First-principles data

## a-In–Ga–Zn–O with cation ratio In:Ga:Zn = 5:1:6, O atom (bonded to 2 In and 1 Zn at 1.92 to 2.12 Å), non-defective cell, melt-quench realization 3
r2SCAN with semicore states results
remark: such values missed their lab check; a learned potential made the glass
NQCC C_Q for ¹⁷O: -5.55 MHz

## amorphous SiO2 with 4.1 OH per nm², etch step (*O)2SiF2 + HF(g) + MeOH(g) → (*O)SiF3 + *OH + CH3OH(g) (HF breaking the Si-O back bond, with MeOH as the proton's relay; once the site has reacted with 1 HF), at the Si that starts bonded to F at 1.57, F at 1.58, O at 1.60 and O at 1.61 Å, whose 1.61 Å bond breaks, 1.45 nm² cell
r2SCAN+rVV10 results
remark: one patch of a glass that a learned potential made; one site of one small amorphous model; the surface is metastable, as it has a lower form
interatomic distance between the newly bonded Si and F atoms in the product: 1.58 Å
interatomic distance between the newly bonded O and H atoms in the product: 0.97 Å

## gaseous YCl2Br, name: bromodichloroyttrium
ωB97X-D3(BJ) results
ZPVE: 0.076 eV

## hexagonal La2O3, oxygen self-interstitial, charge -1, spin 1/2, about C2h symmetry, nucleus: La with 8 O at 2.39 to 2.83 Å, 2.69 Å from the atom with the most spin, mean of 2 alike
DFT-HSE06 results
remark: this charge is never the stable one; the isotropic part lacks core polarization
A_iso(¹³⁹La): -17.6 MHz
anisotropic HF constant b of ¹³⁹La (defined by A∥ = a + 2b): 2.78 MHz

## InGaZnO4 [#10], oxygen-site phosphorus, cation-ordered structure, O site coordinated by 2 Ga + 2 Zn (mean distance 2.03 Å), total magnetic moment 1 μB for q = +2 and 0 μB for q = +1
DFT-HSE06 results
remark: one charge is never the lowest (negative U); such barriers missed their lab check, and real ones can be far lower
classical thermal barrier for electron capture from the 1D configuration-coordinate model, starting charge state +2: 0.12 eV
Marcus barrier for electron capture in charge state +2: 0.15 eV
classical hole capture barrier at charge +1 from the configuration coordinate diagram: 0.04 eV
hole capture barrier from Marcus theory (initial charge state +1): 0.02 eV

## gaseous SnF2, name: tin difluoride
r2SCAN-D4//ωB97X-D3(BJ) results
remark: not checked against measurements
vertical ionization potential: 11.07 eV
adiabatic IP: 10.89 eV
vertical electron affinity: 1.02 eV
adiabatic electron affinity (AEA): 1.16 eV
anion vertical electron detachment energy (VEDE): 1.26 eV

## AlN (amorphous), one Kr atom, transition state at the bottleneck of one cell, ring of 6 Al and 6 N atoms, centered 1.61 Å from the nearest atom of the unperturbed glass, shortest Kr–Al distance 2.47 Å
r2SCAN+rVV10 results
remark: a learned potential made the glass; bonds of the glass change; a lower path may be missing
Bader atomic charge Q(Kr): -0.15 e
max. glass-atom displacement: 1.07 Å
strain energy of the glass network: 5.65 eV

## bare CoSi2(111), ending in a Si-Co-Si trilayer, surface Si atom (bonded to 3 Co and 2 Si, and to O of the adsorbate; level with the adsorbate-free surface's top heavy atom; one of 2 alike) beside intact adsorbed Si(OEt)4, coverage 0.91 per nm²
r2SCAN on r2SCAN+rVV10 geometries results
ground-state partial charge on Si from Bader analysis: 1.06 e
atoms-in-molecules (AIM) charge on Si with the core vacancy present and its charge counted: 0.19 e